Compound, Symmetry, Method, Remark, Energy of mixing from CdGa2Se4 and CdAl2Se4 in the I-4 structure [meV/atom]
Cd2AlGa3Se8, C2, HSE, doubtful: it includes the strain energy of another functional's geometry, 0.235